Simulation summary

Task: estimate the WC result for monoclinic HfZrN in Pm.
Answer: density of states N(E) averaged over approximately EF ± 0.4 eV 0.474 states/eV per atom

Task: estimate the PBE result for MgZn2-type ScFe2.
Answer: density of states N(E) averaged over approximately EF ± 0.4 eV 0.892 states/eV per atom, spin polarisation in the vicinity of the Fermi level 5.09 % and largest local spin magnetic moment μ_spin 1.599 μ_B

Q: What does r2SCAN+rVV10 give for trigonal NbW3S2Se6 in P3m1 (+3.6% biaxial strain in the (0001) plane, other dimensions held)?
A: The density of states N(E) averaged over approximately EF ± 0.4 eV is 0.216 states/eV per atom.

Q: What does rSCAN give for orthorhombic InCuO in Cmme?
A: The density of states N(E) averaged over approximately EF ± 0.4 eV is 0.127 states/eV per atom.